First-principles data

Crystal; Functional; Remark; Distance to the nearest Au atom (at the easiest hop's saddle) [Å]; Height above the clean surface's outermost atom (at the easiest hop's saddle) [Å]; Bader charge (at the easiest hop's saddle) [e]; Magnitude of its Hirshfeld spin moment (at the easiest hop's saddle) [μB]
Rh_1 on Au(100); r2SCAN+rVV10; functionals disagree on its spin; 2.54; 1.90; 0.22; 1.35